Computed values

organosilicate glass (SiCOH) with CH2 as a quarter of its bridges (modelled as Si32C16O48H32), reaction Si-O + H2 → Si-H + H-O of one molecule with one Si-O bond, at one 1.63 Å bond picked as typical, with the attacked Si bonded to 4 O, and the leaving O to 2 Si at an angle of 144° to the bond
functional: r2SCAN+rVV10
remark: this method missed its lab check on reaction energies; the glass is a bond-switching model
Gibbs free energy of reaction at 25 °C with each gas at 1 bar: 2.06 eV
Gibbs free energy of reaction at 400 °C with each gas at 1 bar: 2.53 eV
Gibbs free energy of reaction at 900 °C with each gas at 1 bar: 3.16 eV

amorphous Si-O-C network in which 9% of the atoms are C and none are H (model stoichiometry Si42C10O64), reaction Si-C + NH3 → Si-NH2 + H-C of one molecule with one Si-C bond, at one 1.96 Å bond picked for a low product, with the attacked Si bonded to 3 O and 1 C, and the leaving C to 4 Si at angles of 105°, 106° and 127° to the bond
functional: r2SCAN+rVV10
remark: this method missed its lab check on reaction energies; the glass is a bond-switching model
Gibbs free energy of reaction at 25 °C with each gas at 1 bar: -1.45 eV
Gibbs free energy of reaction at 400 °C with each gas at 1 bar: -0.82 eV
Gibbs free energy of reaction at 900 °C with each gas at 1 bar: -0.02 eV

a-SiBCN containing 8 at.% H (Si28B24N54C8H10 cell), reaction Si-C + NH3 → Si-NH2 + H-C of one molecule with one Si-C bond, single typical site: bond length 1.88 Å, Si under attack with 3 N and 1 C neighbors, departing C with 1 B and 3 Si neighbors and angles to the bond of 77°, 99° and 115°
functional: r2SCAN+rVV10
remark: this method missed its lab check on reaction energies; the glass is a bond-switching model; this glass's gap and easiest reactions may be those of defects; counted from a lower form of the glass
Gibbs free energy of reaction at 25 °C with each gas at 1 bar: 0.49 eV
Gibbs free energy of reaction at 400 °C with each gas at 1 bar: 1.12 eV
Gibbs free energy of reaction at 900 °C with each gas at 1 bar: 1.91 eV

a-ZrO2, reaction Zr-O + HCl → Zr-Cl + H-O of one molecule with one Zr-O bond, one site chosen for a low-lying TS, d(Zr–O) = 2 Å, ∠Zr–O–Zr = 146°, 6 O on the attacked Zr, 2 Zr on the leaving O
functional: r2SCAN+rVV10
remark: this method missed its lab check on reaction energies; a learned potential made the glass; other bonds change too; the search is unsure in glasses with a metal; the molecule falls apart with next to no barrier; the attacked bond doesn't fully break
Gibbs free energy of reaction at 25 °C with each gas at 1 bar: 0.14 eV
Gibbs free energy of reaction at 400 °C with each gas at 1 bar: 0.77 eV
Gibbs free energy of reaction at 900 °C with each gas at 1 bar: 1.58 eV

FSG (SiOF) with 7 at.% F (modeled as Si36F8O68), reaction Si-F + H2O → Si-OH + HF of one molecule with one Si-F bond, at one 1.58 Å Si–F bond selected for a low product energy, attacked Si coordinated by 1 F and 3 O, leaving F by 1 Si
functional: r2SCAN+rVV10
remark: this method missed its lab check on reaction energies; the glass is a bond-switching model
change in Gibbs free energy for reaction plus byproduct release to the gas at 1 bar per gaseous species and 25 °C: 0.26 eV
change in Gibbs free energy for reaction plus byproduct release to the gas at 1 bar per gaseous species and 400 °C: 0.27 eV
change in Gibbs free energy for reaction plus byproduct release to the gas at 1 bar per gaseous species and 900 °C: 0.27 eV

a-TiO2, reaction Ti-O + NH3 → Ti-NH2 + H-O of one molecule with one Ti-O bond, attack at the Ti of one TiO5 unit, 1.79 Å bond picked for low final-state energy, leaving O shared by 2 Ti with a bridging angle of 138°
functional: r2SCAN+rVV10
remark: this method missed its lab check on reaction energies; a learned potential made the glass; other bonds change too; the search is unsure in glasses with a metal; the attacked bond doesn't fully break
Gibbs free energy of reaction at 25 °C with each gas at 1 bar: 0.22 eV
Gibbs free energy of reaction at 400 °C with each gas at 1 bar: 0.85 eV
Gibbs free energy of reaction at 900 °C with each gas at 1 bar: 1.66 eV

hydrogenated a-SiCN containing 39 atom % H (Si36N22C28H54 supercell), reaction Si-CH3 + HF → Si-F + CH4 of one molecule with one Si-CH3 bond, single typical site: bond length 1.86 Å, Si under attack with 3 N and 1 C neighbors, departing C with 3 H and 1 Si neighbors and angles to the bond of 109°, 112° and 113°
functional: r2SCAN+rVV10
remark: this method missed its lab check on reaction energies; the glass is a bond-switching model
change in Gibbs free energy for reaction plus byproduct release to the gas at 1 bar per gaseous species and 25 °C: -1.65 eV
change in Gibbs free energy for reaction plus byproduct release to the gas at 1 bar per gaseous species and 400 °C: -1.62 eV
change in Gibbs free energy for reaction plus byproduct release to the gas at 1 bar per gaseous species and 900 °C: -1.55 eV

Si28B6P4O75 glass (a borophosphosilicate with Si, B and P in the atomic proportions 14:3:2), reaction B-O + H2O → B-OH + H-O of one molecule with one B-O bond, at one 1.37 Å bond chosen for a low-energy saddle point, where the B under attack has 3 O neighbours and the leaving O has 1 B and 1 Si, its other bond lying at 123° to this one
functional: r2SCAN+rVV10
remark: this method missed its lab check on reaction energies; the glass is a bond-switching model; other bonds change too
Gibbs free energy of reaction at 25 °C with each gas at 1 bar: 0.15 eV
Gibbs free energy of reaction at 400 °C with each gas at 1 bar: 0.80 eV
Gibbs free energy of reaction at 900 °C with each gas at 1 bar: 1.63 eV

a-SiOCN containing 11 at.% H (Si40O40N18C10H14 cell), reaction Si-O + H2 → Si-H + H-O of one molecule with one Si-O bond, single typical site: bond length 1.62 Å, Si under attack with 3 O and 1 N neighbors, departing O with 2 Si neighbors and a bond angle of 120°
functional: r2SCAN+rVV10
remark: this method missed its lab check on reaction energies; the glass is a bond-switching model; the attacked bond doesn't fully break
Gibbs free energy of reaction at 25 °C with each gas at 1 bar: 2.27 eV
Gibbs free energy of reaction at 400 °C with each gas at 1 bar: 2.76 eV
Gibbs free energy of reaction at 900 °C with each gas at 1 bar: 3.41 eV

hydrogenated amorphous silicon nitride (SiN:H) with 20% H (modelled as Si44N62H26), reaction Si-H + NH3 → Si-NH2 + H2 of one molecule with one Si-H bond, at one 1.48 Å bond picked for a low transition state, with the attacked Si bonded to H at 1.48, N at 1.72, N at 1.73 and N at 1.75 Å, and the leaving H to 1 Si
functional: r2SCAN+rVV10
remark: this method missed its lab check on reaction energies; the glass is a bond-switching model
change in Gibbs free energy for reaction plus byproduct release to the gas at 1 bar per gaseous species and 25 °C: -0.80 eV
change in Gibbs free energy for reaction plus byproduct release to the gas at 1 bar per gaseous species and 400 °C: -0.69 eV
change in Gibbs free energy for reaction plus byproduct release to the gas at 1 bar per gaseous species and 900 °C: -0.60 eV

a-Si2N2O, reaction Si-O + H2O → Si-OH + H-O of one molecule with one Si-O bond, single typical site: bond length 1.64 Å, Si under attack with 1 O and 3 N neighbors, departing O with 2 Si neighbors and a bond angle of 128°
functional: r2SCAN+rVV10
remark: this method missed its lab check on reaction energies; a learned potential made the glass; other bonds change too; the attacked bond doesn't fully break
Gibbs free energy of reaction at 25 °C with each gas at 1 bar: 1.92 eV
Gibbs free energy of reaction at 400 °C with each gas at 1 bar: 2.59 eV
Gibbs free energy of reaction at 900 °C with each gas at 1 bar: 3.46 eV

OSG (SiCOH) with one methyl group per three Si atoms (modeled as Si30C10O55H30), reaction Si-O + NH3 → Si-NH2 + H-O of one molecule with one Si-O bond, one site chosen for a low-lying TS, d(Si–O) = 1.63 Å, ∠Si–O–Si = 126°, 4 O on the attacked Si, 2 Si on the leaving O
functional: r2SCAN+rVV10
remark: this method missed its lab check on reaction energies; the glass is a bond-switching model
Gibbs free energy of reaction at 25 °C with each gas at 1 bar: 0.76 eV
Gibbs free energy of reaction at 400 °C with each gas at 1 bar: 1.37 eV
Gibbs free energy of reaction at 900 °C with each gas at 1 bar: 2.14 eV

Si32P4O74 model of phosphosilicate glass with one phosphorus atom per eight silicon atoms, reaction Si-O + H2O → Si-OH + H-O of one molecule with one Si-O bond, one typical bond, r = 1.62 Å, θ(Si–O–Si) = 137°, nearest neighbors of attacked Si: 4 O, of leaving O: 2 Si
functional: r2SCAN+rVV10
remark: this method missed its lab check on reaction energies; the glass is a bond-switching model; includes a lasting rearrangement of the glass
Gibbs free energy of reaction at 25 °C with each gas at 1 bar: 0.67 eV
Gibbs free energy of reaction at 400 °C with each gas at 1 bar: 1.32 eV
Gibbs free energy of reaction at 900 °C with each gas at 1 bar: 2.16 eV

a-SiO2, reaction Si-O + H2S → Si-SH + H-O of one molecule with one Si-O bond, one site chosen for a low-lying TS, d(Si–O) = 1.64 Å, ∠Si–O–Si = 128°, 4 O on the attacked Si, 2 Si on the leaving O
functional: r2SCAN+rVV10
remark: this method missed its lab check on reaction energies; a learned potential made the glass
Gibbs free energy of reaction at 25 °C with each gas at 1 bar: 0.82 eV
Gibbs free energy of reaction at 400 °C with each gas at 1 bar: 1.40 eV
Gibbs free energy of reaction at 900 °C with each gas at 1 bar: 2.13 eV

a-Nb2O5, reaction Nb-O + H2O → Nb-OH + H-O of one molecule with one Nb-O bond, one typical bond, r = 2 Å, θ(Nb–O–Nb) = 163°, nearest neighbors of attacked Nb: 6 O, of leaving O: 2 Nb
functional: r2SCAN+rVV10
remark: this method missed its lab check on reaction energies; a learned potential made the glass; other bonds change too; the search is unsure in glasses with a metal; the attacked bond doesn't fully break
Gibbs free energy of reaction at 25 °C with each gas at 1 bar: 0.73 eV
Gibbs free energy of reaction at 400 °C with each gas at 1 bar: 1.36 eV
Gibbs free energy of reaction at 900 °C with each gas at 1 bar: 2.16 eV

organosilicate glass (SiCOH) with one methyl group to each Si (modelled as Si22C22O33H66), reaction Si-CH3 + HCl → Si-Cl + CH4 of one molecule with one Si-CH3 bond, at one 1.84 Å bond picked as typical, with the attacked Si bonded to 3 O and 1 C, and the leaving C to 3 H and 1 Si at angles of 111°, 111° and 111° to the bond
functional: r2SCAN+rVV10
remark: this method missed its lab check on reaction energies; the glass is a bond-switching model
change in Gibbs free energy for reaction plus byproduct release to the gas at 1 bar per gaseous species and 25 °C: -1.01 eV
change in Gibbs free energy for reaction plus byproduct release to the gas at 1 bar per gaseous species and 400 °C: -0.98 eV
change in Gibbs free energy for reaction plus byproduct release to the gas at 1 bar per gaseous species and 900 °C: -0.90 eV

porous organosilica glass (SiCOH) with Me/Si = 2/3 (simulation cell: Si27C18O45H54), reaction Si-CH3 + H2O → Si-OH + CH4 of one molecule with one Si-CH3 bond, scission of one 1.84 Å bond chosen for its low-lying transition state, with 3 O and 1 C around the attacked silicon and 3 H and 1 Si around the leaving carbon, whose other bonds lie 110°, 111° and 111° from it
functional: r2SCAN+rVV10
remark: this method missed its lab check on reaction energies; the glass is a bond-switching model; includes a lasting rearrangement of the glass
change in Gibbs free energy for reaction plus byproduct release to the gas at 1 bar per gaseous species and 25 °C: -1.12 eV
change in Gibbs free energy for reaction plus byproduct release to the gas at 1 bar per gaseous species and 400 °C: -1.05 eV
change in Gibbs free energy for reaction plus byproduct release to the gas at 1 bar per gaseous species and 900 °C: -0.95 eV

a-HfAl2O5, reaction Al-O + NH3 → Al-NH2 + H-O of one molecule with one Al-O bond, one typical bond, r(Al–O) = 1.79 Å, CN(attacked Al) = 4 O, CN(leaving O) = 1 Al + 2 Hf, θ at O = 120°, 128° relative to the bond
functional: r2SCAN+rVV10
remark: this method missed its lab check on reaction energies; a learned potential made the glass; other bonds change too; the search is unsure in glasses with a metal; the attacked bond doesn't fully break
Gibbs free energy of reaction at 25 °C with each gas at 1 bar: 2.11 eV
Gibbs free energy of reaction at 400 °C with each gas at 1 bar: 2.78 eV
Gibbs free energy of reaction at 900 °C with each gas at 1 bar: 3.64 eV

borosilicate glass (Si30B8O72 model, Si:B = 15:4), reaction Si-O + H2O → Si-OH + H-O of one molecule with one Si-O bond, one typical bond, r = 1.62 Å, θ(Si–O–Si) = 136°, nearest neighbors of attacked Si: 4 O, of leaving O: 2 Si
functional: r2SCAN+rVV10
remark: this method missed its lab check on reaction energies; the glass is a bond-switching model
Gibbs free energy of reaction at 25 °C with each gas at 1 bar: 0.76 eV
Gibbs free energy of reaction at 400 °C with each gas at 1 bar: 1.32 eV
Gibbs free energy of reaction at 900 °C with each gas at 1 bar: 2.02 eV

a-MgSiO3, reaction Mg-O + HF → Mg-F + H-O of one molecule with one Mg-O bond, for cleavage of one typical Mg–O bond of length 2.35 Å, Mg center bound to 6 O, departing O bound to 1 Si and 3 Mg, angles at O of 79°, 113° and 126° to the bond
functional: r2SCAN+rVV10
remark: this method missed its lab check on reaction energies; a learned potential made the glass; other bonds change too; the search is unsure in glasses with a metal; the molecule falls apart with no barrier
Gibbs free energy of reaction at 25 °C with each gas at 1 bar: -0.13 eV
Gibbs free energy of reaction at 400 °C with each gas at 1 bar: 0.45 eV
Gibbs free energy of reaction at 900 °C with each gas at 1 bar: 1.19 eV

a-Ta3N5, reaction Ta-N + HF → Ta-F + H-N of one molecule with one Ta-N bond, one site selected for a low-lying product, d(Ta–N) = 1.91 Å, ∠Ta–N–Ta = 109° and 133° involving this bond, attacked Ta with 4 N neighbors, leaving N with 3 Ta
functional: r2SCAN+rVV10
remark: this method missed its lab check on reaction energies; a learned potential made the glass; other bonds change too; the search is unsure in glasses with a metal; the molecule splits at another bond first; the attacked bond doesn't fully break
Gibbs free energy of reaction at 25 °C with each gas at 1 bar: -1.46 eV
Gibbs free energy of reaction at 400 °C with each gas at 1 bar: -0.87 eV
Gibbs free energy of reaction at 900 °C with each gas at 1 bar: -0.10 eV

amorphous Si3N4, reaction Si-N + HF → Si-F + H-N of one molecule with one Si-N bond, at one 1.74 Å bond picked as typical, with the attacked Si bonded to 4 N, and the leaving N to 3 Si at angles of 93° and 145° to the bond
functional: r2SCAN+rVV10
remark: this method missed its lab check on reaction energies; a learned potential made the glass; the molecule splits at another bond first; the attacked bond doesn't fully break
Gibbs free energy of reaction at 25 °C with each gas at 1 bar: 0.59 eV
Gibbs free energy of reaction at 400 °C with each gas at 1 bar: 1.20 eV
Gibbs free energy of reaction at 900 °C with each gas at 1 bar: 2.00 eV

a-Zr2Al2O7, reaction Zr-O + H2O → Zr-OH + H-O of one molecule with one Zr-O bond, for cleavage of one typical Zr–O bond of length 2.38 Å, Zr center bound to 7 O, departing O bound to 1 Al and 3 Zr, angles at O of 87°, 90° and 129° to the bond
functional: r2SCAN+rVV10
remark: this method missed its lab check on reaction energies; a learned potential made the glass; other bonds change too; the search is unsure in glasses with a metal; the molecule splits at another bond first; the attacked bond doesn't fully break
Gibbs free energy of reaction at 25 °C with each gas at 1 bar: 1.95 eV
Gibbs free energy of reaction at 400 °C with each gas at 1 bar: 2.62 eV
Gibbs free energy of reaction at 900 °C with each gas at 1 bar: 3.48 eV

a-SiO2 with OH:Si = 1:6 (Si36O75H6 cell), reaction Si-O + H2 → Si-H + H-O of one molecule with one Si-O bond, one typical bond, r = 1.61 Å, θ(Si–O–Si) = 134°, nearest neighbors of attacked Si: 4 O, of leaving O: 2 Si
functional: r2SCAN+rVV10
remark: this method missed its lab check on reaction energies; the glass is a bond-switching model
Gibbs free energy of reaction at 25 °C with each gas at 1 bar: 2.03 eV
Gibbs free energy of reaction at 400 °C with each gas at 1 bar: 2.50 eV
Gibbs free energy of reaction at 900 °C with each gas at 1 bar: 3.12 eV